First-principles data

1. Sn2Sb2Te4S (P-3m1): HSE06+SOC σc/τ (undoped, 900 K) 0.81 ×10¹⁸ per Ω m s
2. trigonal BiPdSbO6 (P-31c): r2SCAN+SOC (remark: The undoped crystal's own electrons and holes change the coefficient by 10 μV/K or more up to 10¹⁸ per cm³ at 900 K, and the second set's often at heavier doping and lower temperature too. Those values hang on the gap, and on giving electrons and holes the same relaxation time. r2SCAN usually makes a gap too narrow. HSE06 gives these bands a gap of 2.10 eV) 600 K conductivity-to-relaxation-time ratio (undoped) 3.2e-05 ×10¹⁸ per Ω m s
3. orthorhombic BaSn2S5 (Pccn): r2SCAN+SOC σa/τ (undoped, 900 K) 3.2e-05 ×10¹⁸ per Ω m s, σb/τ (undoped, 900 K) 3.8e-05 ×10¹⁸ per Ω m s, σc/τ (undoped, 900 K) 1.3e-05 ×10¹⁸ per Ω m s
4. trigonal Bi4SnS7 (P-3m1): HSE06+SOC σc/τ (undoped, 300 K) 5.3e-05 ×10¹⁸ per Ω m s, σc/τ (undoped, 600 K) 0.0080 ×10¹⁸ per Ω m s, σc/τ (undoped, 900 K) 0.038 ×10¹⁸ per Ω m s
5. Nb2Co2GaBi (I-42d): HSE06+SOC 600 K conductivity-to-relaxation-time ratio (undoped) 3.7e-05 ×10¹⁸ per Ω m s, 900 K conductivity-to-relaxation-time ratio (undoped) 0.0047 ×10¹⁸ per Ω m s
6. tetragonal Cu2ZnSnS4 (P-42c): HSE06+SOC σa/τ (undoped, 600 K) 1.9e-05 ×10¹⁸ per Ω m s, σc/τ (undoped, 600 K) 1.8e-05 ×10¹⁸ per Ω m s
7. trigonal Bi4GeTe6S (P-3m1): r2SCAN+SOC (remark: The undoped crystal's own electrons and holes change the coefficient by 10 μV/K or more up to 10¹⁹ per cm³ at 300 K, up to 10²⁰ at 600 K and up to 10²⁰ at 900 K, and the second set's often at heavier doping and lower temperature too. Those values, of which some even have their sign reversed, hang on the gap, and on giving electrons and holes the same relaxation time. r2SCAN can close a real gap. HSE06 gives these bands a gap of 0.06 eV) σa/τ (undoped, 300 K) 0.76 ×10¹⁸ per Ω m s, σa/τ (undoped, 600 K) 2.6 ×10¹⁸ per Ω m s, σa/τ (undoped, 900 K) 5.1 ×10¹⁸ per Ω m s, σc/τ (undoped, 300 K) 0.046 ×10¹⁸ per Ω m s, σc/τ (undoped, 600 K) 0.27 ×10¹⁸ per Ω m s, σc/τ (undoped, 900 K) 0.62 ×10¹⁸ per Ω m s
8. monoclinic RhSi3P3 (P21): r2SCAN+SOC 600 K conductivity-to-relaxation-time ratio (undoped) 1.7e-05 ×10¹⁸ per Ω m s
9. orthorhombic ThCr2B6 (Immm): HSE06+SOC 300 K conductivity-to-relaxation-time ratio (undoped) 300 ×10¹⁸ per Ω m s, 600 K conductivity-to-relaxation-time ratio (undoped) 300 ×10¹⁸ per Ω m s, 900 K conductivity-to-relaxation-time ratio (undoped) 300 ×10¹⁸ per Ω m s
10. ScInS3 (P21/m): r2SCAN+SOC σ/τ (undoped, best-conducting axis, 900 K) 2.6e-05 ×10¹⁸ per Ω m s, second-largest principal value of intrinsic σ/τ at 900 K 2.5e-05 ×10¹⁸ per Ω m s, σ3/τ (undoped, 900 K) 2.4e-05 ×10¹⁸ per Ω m s
11. Sb2S3 (C2/m): r2SCAN+SOC (remark: The undoped crystal's own electrons and holes change the coefficient by 10 μV/K or more up to 10¹⁸ per cm³ at 900 K, and the second set's often at heavier doping and lower temperature too. Those values hang on the gap, and on giving electrons and holes the same relaxation time. r2SCAN usually makes a gap too narrow. HSE06 gives these bands a gap of 1.69 eV) σ/τ (undoped, best-conducting axis, 600 K) 4.3e-05 ×10¹⁸ per Ω m s, second-largest principal value of intrinsic σ/τ at 600 K 2.8e-05 ×10¹⁸ per Ω m s, σ3/τ (undoped, 600 K) 2.5e-05 ×10¹⁸ per Ω m s
12. triclinic K2Au2SnS4 (P-1): r2SCAN+SOC σ/τ (undoped, best-conducting axis, 900 K) 2.8e-05 ×10¹⁸ per Ω m s, second-largest principal value of intrinsic σ/τ at 900 K 1.9e-05 ×10¹⁸ per Ω m s, σ3/τ (undoped, 900 K) 1.7e-05 ×10¹⁸ per Ω m s
13. trigonal AgCu(BF4)2 (P-3m1): r2SCAN+SOC (remark: The undoped crystal's own electrons and holes change the coefficient by 10 μV/K or more up to 10¹⁹ per cm³ at 600 K and up to 10²⁰ at 900 K, and the second set's often at heavier doping and lower temperature too. Those values, of which some even have their sign reversed, hang on the gap, and on giving electrons and holes the same relaxation time. r2SCAN usually makes a gap too narrow. HSE06 gives these bands a gap of 3.28 eV; The holes are so heavy that they may hop rather than move in bands, which the calculation assumes) 600 K conductivity-to-relaxation-time ratio (undoped) 0.00064 ×10¹⁸ per Ω m s
14. paraelectric SbSI: HSE06+SOC σa/τ (undoped, 900 K) 1.2e-05 ×10¹⁸ per Ω m s, σb/τ (undoped, 900 K) 0.00011 ×10¹⁸ per Ω m s, σc/τ (undoped, 900 K) 5.1e-05 ×10¹⁸ per Ω m s
15. orthorhombic La2MgZnS5 (Cmc21): HSE06+SOC σa/τ (undoped, 900 K) 2.5e-05 ×10¹⁸ per Ω m s, σb/τ (undoped, 900 K) 1.2e-05 ×10¹⁸ per Ω m s, σc/τ (undoped, 900 K) 2.2e-05 ×10¹⁸ per Ω m s
16. orthorhombic BaAu2SnS4 (C2221): HSE06+SOC 600 K conductivity-to-relaxation-time ratio (undoped) 3.7e-06 ×10¹⁸ per Ω m s
17. rhombohedral Ga7Se10 (R32): r2SCAN+SOC (remark: The holes are so heavy that they may hop rather than move in bands, which the calculation assumes) σa/τ (undoped, 900 K) 2.2e-05 ×10¹⁸ per Ω m s, σc/τ (undoped, 900 K) 3.9e-05 ×10¹⁸ per Ω m s
18. monoclinic Ba3Ca2Si2N6 (C2/c): r2SCAN+SOC 900 K conductivity-to-relaxation-time ratio (undoped) 2.8e-05 ×10¹⁸ per Ω m s
19. monoclinic SnN2S2 (C2/m): r2SCAN+SOC σ/τ (undoped, best-conducting axis, 900 K) 0.00025 ×10¹⁸ per Ω m s, second-largest principal value of intrinsic σ/τ at 900 K 0.00023 ×10¹⁸ per Ω m s, σ3/τ (undoped, 900 K) 6.4e-07 ×10¹⁸ per Ω m s
20. orthorhombic Ba2ZnHfS5 (Cmc21): r2SCAN+SOC (remark: The undoped crystal's own electrons and holes change the coefficient by 10 μV/K or more up to 10¹⁸ per cm³ at 900 K, and the second set's often at heavier doping and lower temperature too. Those values hang on the gap, and on giving electrons and holes the same relaxation time. r2SCAN usually makes a gap too narrow. HSE06 gives these bands a gap of 1.90 eV) σa/τ (undoped, 600 K) 3e-05 ×10¹⁸ per Ω m s, σb/τ (undoped, 600 K) 3.1e-06 ×10¹⁸ per Ω m s, σc/τ (undoped, 600 K) 9.9e-06 ×10¹⁸ per Ω m s
21. rhombohedral K4ZnAs2 (R-3m): r2SCAN+SOC (remark: The undoped crystal's own electrons and holes change the coefficient by 10 μV/K or more up to 10¹⁸ per cm³ at 900 K, and the second set's often at heavier doping and lower temperature too. Those values hang on the gap, and on giving electrons and holes the same relaxation time. r2SCAN usually makes a gap too narrow. HSE06 gives these bands a gap of 1.41 eV) 600 K conductivity-to-relaxation-time ratio (undoped) 0.00018 ×10¹⁸ per Ω m s
22. CdZn4Te5 (P3m1): HSE06+SOC σc/τ (undoped, 900 K) 7.7e-05 ×10¹⁸ per Ω m s
23. 21H-SiC (P3m1): r2SCAN+SOC 900 K conductivity-to-relaxation-time ratio (undoped) 3.5e-05 ×10¹⁸ per Ω m s
24. trigonal BaSr2Te3 (P-3m1): HSE06+SOC σa/τ (undoped, 900 K) 2.4e-05 ×10¹⁸ per Ω m s, σc/τ (undoped, 900 K) 2.3e-05 ×10¹⁸ per Ω m s